Q: What does r2SCAN+rVV10 give for hydroxylated monoclinic ZrO2 (-111) surface with 4.5 bridging OH/nm², after uptake of 4.5 HCl/nm² (1.33 nm² cell) (remark: a rebuilt layer, which a real surface needn't reach; from a provisional projection)?
A: The ⟨ICOHP⟩ of intact O–Zr back bonds, before modification, surface O sites taking up 1 added H is -4.36 eV and the ICOHP_avg,after of retained O–Zr back bonds for surface O coordinated by 1 added H is -2.93 eV.

Task: estimate the ωB97M-V//ωB97X-D3(BJ) result for the gas-phase dissociative electron attachment e⁻ + Sn(O)H → SnO⁻ + H (remark: not checked against measurements).
Answer: 0 K thermochemical threshold energy 0.18 eV

Task: estimate the RPBE on rescaled r2SCAN geometries result for H in an interstitial position in tungsten carbide (space group P-6m2) (under 1 bar of H2, if no compound forms) (remark: not checked against measurements).
Answer: log₁₀ ceq (dissolved H atoms per host atom, T = 100 °C) -16.1, log₁₀ ceq (dissolved H atoms per host atom, T = 400 °C) -10.6 and log₁₀ ceq (dissolved H atoms per host atom, T = 800 °C) -8.1

Q: What does DD-PBE0 on HSE06 geometries give for a missing O atom in rutile germanium oxide (charge +1, spin 1/2, about C2v symmetry, nucleus: Ge with 6 O at 1.87 to 1.91 Å, 3.42 Å from the atom with the most spin, mean of 4 alike) (remark: this charge is never the stable one; the isotropic part lacks core polarization)?
A: The a_iso(⁷³Ge) is -10.6 MHz and the anisotropic ⁷³Ge hyperfine coupling constant b (A∥ = a + 2b) is -0.27 MHz.

Task: estimate the PBEsol ΔSCF on r2SCAN+rVV10 geometries result for an O atom (in C4FeO4; bonded to C; one of 4 alike) of reacted Fe(CO)5 (split into C4FeO4 (on Cu) and CO (on Cu)) on pristine Cu(111) (coverage 1.14 per nm²) (remark: its lab check passed, but had no case like this; other products may be lower).
Answer: BE(O 1s) relative to the Fermi edge with single-line experimental calibration 531.68 eV

Q: What does HSE06 on r2SCAN geometries give for a Ga atom (bonded to 4 O; 3.29 Å from the defect) at an O vacancy holding two H (charge 0; as two H on metals; the missing O was bonded to 3 Ga; nearest metals Ga at 1.6 Å, Ga at 2.0 Å, Ga at 2.1 Å, Ga at 3.5 Å and Ga at 3.5 Å) in amorphous Ga-Zn mixed oxide with a molar Ga-to-Zn ratio of 5:1 (remark: such values missed their lab check; a learned potential made the glass)?
A: The NQCC C_Q for Ga-71 is 23.9 MHz.

Q: What does rev-vdW-DF2//r2SCAN+rVV10 give for the removal of one surface atom as TiBr4(g) on originally adsorbate-free (101) facet of anatase TiO2 after an uptake of 7.8 HBr per nm² (1.16 nm² cell) (remark: not checked against measurements; a rebuilt layer, which a real surface needn't reach; an upper bound)?
A: The E_removal (easiest site found, any ligands from the surface) is 2.79 eV.

Q: What does r²SCAN give for an O atom (bonded to 2 In and 2 Ga at 1.85 to 2.34 Å) in amorphous In-Ga mixed oxide with a molar In-to-Ga ratio of 1:1 (defect-free, quenched sample 2) (remark: such values missed their lab check; a learned potential made the glass)?
A: The electric quadrupole coupling constant C_Q of the O-17 nucleus is 4.02 MHz and the asymmetry parameter η of the electric field gradient tensor is 0.57.

Task: estimate the r²SCAN result for Cu at the [1-100](11-23) STGB in hcp Ru (tilt axis [1-100], boundary plane (11-23)) (substituting on the most open Ru site, one solute atom per 0.83 nm²) (remark: this method missed its lab check).
Answer: segregation energy ΔE_seg from a bulk Ru substitutional site (negative if bound) -0.69 eV

Q: What does r2SCAN-D4/SMD//B3LYP-D4 with no outer waters give for the aqueous ligand substitution [IrCl4(H2O)2]⁻ + Cl⁻ → [IrCl5(H2O)]²⁻ + H2O (remark: the same calculation in ωB97M-V/SMD missed its lab check; the method's mean absolute error on like measurements is 8.8 log units)?
A: The log10 of the association constant at 25 °C is 4.0.

Task: estimate the r2SCAN+rVV10 result for a 5-atom Mo cluster on TiN(111) terminated by a complete O layer at the positions of the next N layer (lowest flat-lying form) (remark: the program warned about an electronic state; an idealized termination).
Answer: closest Mo···Mo contact within the cluster 2.09 angstrom, nearest-neighbour distance to surface O 1.98 angstrom, Bader net charge on the supported cluster (positive = electron-deficient) 2.25 e, net Hirshfeld spin moment of the cluster 0.8 μ_B and adhesion energy relative to the free cluster frozen in its supported geometry (positive = bound) 7.46 eV

Q: What does r2SCAN+rVV10 give for anatase-phase TiO2 with 1 Al substituted for Ti and 1 Li inserted interstitially in a cell of 8 formula units (lowest arrangement found, stress-free, space group P222, the ideal anatase cell's axes a ≤ b) (remark: not checked against measurements)?
A: The a is 3.788 angstrom, the cell length b is 3.788 angstrom, the lattice parameter c is 9.388 angstrom, the V/f.u. is 33.67 Å³ and the largest departure of a unit-cell angle from 90° is 0.2 deg.

Task: estimate the HSE06 on r2SCAN+rVV10 geometries result for non-polar orthorhombic Hf0.5Zr0.5O2 (space group Pbcn) co-doped with 12.5 cat.% Y and 12.5 cat.% Ta (stress-free, one quasi-random Hf12Zr12Y4Ta4O64 cell) (remark: not checked against measurements).
Answer: highest occupied level relative to that of the polar Pca2_1 phase, aligned at the anions -0.31 eV and conduction band minimum relative to that of the polar Pca21 phase (aligned at the anions) 0.28 eV

Task: estimate the harmonic transition-state theory on RPBE//rev-vdW-DF2 result for AlH(CH3)Cl(a) → AlHCl(a) + CH3(a), RhAl(110), Al/Rh termination (remark: a bond is so stretched that an adsorbate may be little more than its pieces).
Answer: log10 of the reverse rate constant in s⁻¹ at 300 °C, per site at unit coverages 8.9

Task: estimate the transition-state theory on r2SCAN+rVV10 result for SiH4 adsorbed on amorphous SiO2 with 4.1 OH per nm² (1.45 nm² cell) (remark: not checked against measurements; one patch of a glass that a learned potential made; the slab has a lower form).
Answer: activation energy of non-dissociative desorption at 250 °C (Arrhenius) 0.21 eV, lg(A/s⁻¹) for desorption of the undissociated molecule, T = 250 °C 14.1, decadic logarithm of the molecular desorption rate constant in s⁻¹ at 150 °C 11.5, decadic logarithm of the molecular desorption rate constant in s⁻¹ at 250 °C 12.1, decadic logarithm of the molecular desorption rate constant in s⁻¹ at 350 °C 12.4 and decadic logarithm of the molecular desorption rate constant in s⁻¹ at 450 °C 12.6

Q: What does DFT-LDA give for the planar-constrained layered hexagonal phase of AlN with scandium occupying entire c-axis columns at a cation fraction of 16.7% (stress-free, Al40Sc8N48 cell) (remark: the same calculation in HSE06 missed its lab check)?
A: The calculated band gap (counting any defect levels) is 1.73 eV.